Computed values

tetragonal Sr2Lu2O5 (#123) by HISS => me* 0.39 mₑ
triclinic ScSeTe (#2) by r²SCAN => me* 0.47 mₑ
monoclinic ordered In0.6Al0.3Ga0.1P (#6), -4.5% biaxial strain in the (100) plane, other dimensions held by GGA-PBEsol => me* 0.37 mₑ
hexachlorobenzene (C6Cl6), -0.5% biaxial strain in the (100) plane by r2SCAN+D3(BJ)-ATM => me* 0.81 mₑ
monoclinic ordered SnHg0.5Zn0.5S2 (#8) by GLLB-SC => me* 0.22 mₑ
cubic ScPb2TaO6 by TPSS => me* 0.27 mₑ
C3H9ClSi (P21/m), at 4 GPa by HISS+SOC => me* 1.07 mₑ
monoclinic Ca2SiO4 (#11) by r²SCAN => me* 0.55 mₑ
orthorhombic InAlS2Se (#36) by rev-vdW-DF2 => me* 0.21 mₑ
brownmillerite-type Ca2Al2O5, at 4 GPa by HSE06 => me* 0.47 mₑ
tetragonal Sr4Li3AgTe4F4 (#121), -3% uniaxial strain along [110] by GGA-PBEsol => me* 0.30 mₑ
orthorhombic C3H3IO2 (#64), at 0.5 GPa by r2SCAN+D3(BJ) => me* 1.87 mₑ
monoclinic ZnHgV2O7 (#12), C2 order with 67% unlike pairs by r²SCAN (remark: doubtful: two programs disagree under PBEsol) => me* 1.72 mₑ
rhombohedral CdSe (#166) by rev-vdW-DF2 (remark: doubtful: the gap is so narrow that the bands may be inverted) => me* 0.06 mₑ; vs lab value: CdSe (P63mc): electron mass 0.13 m_e (mean value)
tetragonal HgI (#139) by HLE17 => me* 0.25 mₑ
Cd3STe2 (Imm2) by r²SCAN => me* 0.10 mₑ